First-principles data

## hydroxylated (-111) face of monoclinic-phase HfO2 bearing 2.3 terminal and 2.3 bridging OH groups per square nanometer, F atom (in ClF, which has no bond to the surface; bonded to Cl; accepting an H bond from O) of reacted ClF3 (split into ClF2 (on Hf) and F (on Hf)), surface concentration Γ = 0.76 nm⁻²
r2SCAN ΔSCF on r2SCAN+rVV10 geometries results
remark: its lab check passed, but had no case like this; other products may be lower; less sure, as electrons probably drifted into a level that the hole pulls down
F 1s binding energy (referenced to the vacuum level of the adsorbate-free surface, calibrated to one measured line): 690.32 eV

## amorphous Al2O3 surface at a coverage of 7.2 OH per nm², F atom (in a molecule with no bond to the surface; bonded to S; F-S 1.55 Å; one of 2 alike) of intact adsorbed SF4, surface concentration Γ = 0.90 nm⁻²
HSE06 ΔSCF on r2SCAN+rVV10 geometries results
remark: its lab check passed, but had no case like this; one small patch, and a learned potential made the glass; the surface is metastable, as it has a lower form; partly dissociated, with a bond stretched by over 18%; at best metastable, as a reacted form is lower; less sure, as electrons probably drifted into a level that the hole pulls down
F 1s binding energy (referenced to the vacuum level of the adsorbate-free surface, calibrated to one measured line): 694.81 eV

## dimerized Si(100) (2×1) fully covered by OH/H pairs, one per dimer, with the OH groups in line along one side of the row, F atom (bonded to Si of the surface) of reacted NF3 (split into N (on Si) and 3 × F (on Si)), surface concentration Γ = 0.85 nm⁻²
PBEsol ΔSCF on r2SCAN+rVV10 geometries results
remark: other products may be lower
F 1s binding energy (referenced to the vacuum level of the adsorbate-free surface, calibrated to one measured line): 689.79 eV

## amorphous SiO2 surface with Si-CH3 species at an areal density of 4.1 nm⁻², F atom (in C4F5; bonded to C; F-C 1.36 Å; one of 4 alike) of reacted hexafluorobutadiene (split into C5H3F5 (with CH3 from the slab, with no bond to the surface) and F (on Si)), surface concentration Γ = 0.69 nm⁻²
HSE06 ΔSCF on r2SCAN+rVV10 geometries results
remark: its lab check passed, but had no case like this; one small patch, and a learned potential made the glass; other products may be lower
F 1s binding energy (referenced to the vacuum level of the adsorbate-free surface, calibrated to one measured line): 692.19 eV